Computed values

Sc2Sb2Se3Te3, Pb substituting for Sb (3-fold site) in a sheet, 12.5% Pb
functional: WC
remark: doubtful
WF: 5.0 eV

CsRbPdSe2 [No. 44], (100)-oriented surface, 7.6-Å-thick slab
functional: DFT-PBEsol
specific surface energy: 0.6 J m⁻²

La2YPt2 [No. 127]
functional: DFT-HSE06
D(E) averaged from about 0.4 eV below to about 0.4 eV above E_F: 0.785 states/eV per atom

Mg14InBi [P-6m2], Ca substituting for Mg (next to 1 Bi, 1 In and 10 Mg), 1 in 42
functional: GAM
substitution energy: -0.1 eV

VPtGa [I4mm], (110) surface, 9.8 Å film
functional: v2-sregTM
D(E) averaged from about 0.2 eV below to about 0.2 eV above E_F: 0.713 states/eV per atom

ferroelectric lithium niobate [No. 161]
functional: DFT-HSE06
heat of formation: -2.7 eV atom⁻¹
experiment: formation enthalpy -1338 kJ/mol, or -2.774 eV/atom

Sr2Pd4P3Sb [No. 115], neutral palladium-site vacancy (V_Pd) (site 3 of 3), 30 atoms per supercell
functional: r2SCAN+SOC
D(E) averaged from about 0.4 eV below to about 0.4 eV above E_F: 0.458 states/eV per atom

CdV2O6 [Amm2]
functional: SCAN
calculated energy gap: 2.1 eV

Ti4RhPd [No. 123], (110)-oriented surface, 8.6-Å-thick slab
functional: DFT-r2SCAN
specific surface energy: 2.2 J m⁻²

Pt7SbS8 [No. 1], dopant pair: middle
functional: DFT-HSE06
remark: doubtful: it includes the strain energy of another functional's geometry
E_int of the pair (< 0 for attraction): 0.306 eV

Ti7Mn2 [C2/m]
functional: r2SCAN-L
remark: doubtful: it includes the strain energy of another functional's geometry
heat of formation: -0.1 eV atom⁻¹

MgZr6Sn [P-6m2]
functional: DFT-r2SCAN
lattice parameter a: 6.329 Å
lattice constant c: 5.168 Å

Zr2Mo3Ge4 [No. 14]
functional: DFT-HSE06
remark: doubtful: it includes the strain energy of another functional's geometry
heat of formation: -0.5 eV atom⁻¹

InAl3PAs3 [No. 160], (11-20)-oriented surface, 10.1-Å-thick slab
functional: DFT-r2SCAN
conduction band minimum below the vacuum level: 4.3 eV

Co4BC [No. 43]
functional: MACE-MPA-0 (machine-learned potential)
remark: doubtful: it relaxed to a cell whose proportions differ from the given one's by over 8%
heat of formation: 0.0 eV atom⁻¹

Sb6SeTe8, neutral tellurium-site vacancy (V_Te) (site 2 of 4) in a sheet, 30 atoms per supercell
functional: DFT-r2SCAN
conduction band minimum below the vacuum level: 4.2 eV

PbSnSeTe [Pmm2]
functional: DFT-r2SCAN
lattice parameter a: 4.416 Å
lattice parameter b: 6.313 Å
lattice constant c: 9.010 Å

MgAg2SiS4 [No. 121]
functional: MACE-MPA-0+D3(BJ) (machine-learned potential)
VRH shear modulus G: 12.37 GPa
isotropic Young's modulus in the Voigt–Reuss–Hill (VRH) scheme: 34.85 GPa
c11: 74.29 GPa
c12: 58.74 GPa
c13: 57.23 GPa
c33: 74.98 GPa

RhNiAuIn [No. 216]
functional: DFT-r2SCAN
D(E) averaged from about 0.4 eV below to about 0.4 eV above E_F: 0.600 states/eV per atom

Cu4Hg2Si2S4TeSe3 [No. 1]
functional: DFT-HSE06
calculated energy gap: 1.1 eV

Si5Ge2Sn3 [No. 44], arsenic at the germanium position (As_Ge) (next to 4 Sn), substitution level 1/6
functional: DFT-r2SCAN
calculated largest spacing between adjacent energy levels near the Fermi level: 0.247 eV
calculated E_gap (HOMO-LUMO): 0.000 eV

NbB3 [C2/c], Ta substituting for Nb, 25% Ta
functional: PBEsol+DMFT
highest long-lived on-site d-electron moment in the paramagnetic (PM) phase: 0.073 μB
max. instantaneous d moment: 1.676 μB

Rb2TeCl2Br4 [No. 87]
functional: DFT (LDA)
remark: doubtful: it includes the strain energy of another functional's geometry
heat of formation: -1.4 eV atom⁻¹

Mg4STe3 [No. 25], phosphorus at the sulfur position (P_S), substitution level 1/4
functional: DFT-HSE06
calculated largest spacing between adjacent energy levels near the Fermi level: 1.590 eV
calculated E_gap (HOMO-LUMO): 0.971 eV
net spin magnetisation per cell: 1 μB
highest spin moment of any atom: 0.318 μB

CoIn6 [No. 123]
functional: LDA (VWN)
D(E) averaged from about 0.4 eV below to about 0.4 eV above E_F: 0.621 states/eV per atom

ZrTiB4 [No. 191], (11-20)-oriented surface, 9.3-Å-thick slab
functional: r2SCAN+D3(BJ)
WF: 4.2 eV

TiV5 [No. 65], (100)-oriented surface, 6.4-Å-thick slab
functional: DFT-r2SCAN
average distance from each atom to its closest neighbor: 2.535 Å
film thickness measured between the outermost atomic centers: 4.278 Å
shortest interatomic distance: 2.496 Å

Zn2STe [No. 122]
functional: SG4
c44: 38.68 GPa
Hill-averaged Poisson ratio: 0.308
isotropic aggregate V_P: 4.364 km/s
transverse sound velocity v_t of the polycrystalline aggregate: 2.299 km/s
Θ_D (elastic): 268.6 K

Ca2CoNiN2 [No. 47], neutral nitrogen-site vacancy (V_N) (next to 2 Co), 24 atoms per supercell
functional: DFT-PBEsol
remark: doubtful: the cells may be in different spin or electronic states, so their differences needn't come from the stated change
D(E) averaged from about 0.4 eV below to about 0.4 eV above E_F: 0.640 states/eV per atom

MgCuSb [No. 186], (10-10)-oriented surface, 15.0-Å-thick slab
functional: r2SCAN+SOC
D(E) averaged from about 0.2 eV below to about 0.2 eV above E_F: 0.155 states/eV per atom

Mg2Pd9Au [No. 123], gallium at the gold position (Ga_Au), substitution level 1/4
functional: r2SCAN+rVV10
D(E) averaged from about 0.4 eV below to about 0.4 eV above E_F: 0.788 states/eV per atom

La3Pd2CuIn3 [P-62m], (10-10) surface, 19.7 Å film
functional: DFT-r2SCAN
average distance from each atom to its closest neighbor: 2.917 Å
film thickness measured between the outermost atomic centers: 18.51 Å
shortest interatomic distance: 2.768 Å